First-principles data

formula & case & method & remark & solute segregation energy to the energetically preferred site from a substitutional site in bulk IrAl (negative if bound) [eV] \\
\hline
substitutional Mg on the Ir site at the Σ3 (111)[1-10] symmetric tilt grain boundary of CsCl-type IrAl & A = 0.62 nm² per solute & RPBE & not checked against measurements & -0.81 \\